Computed values

[r2SCAN] Sc3AlC3 [Pmma, orthorhombic]: C–C nearest-neighbor distance = 1.32 angstrom, dNN(Al–C) = 2.00 angstrom, dNN(Sc–C) = 2.17 angstrom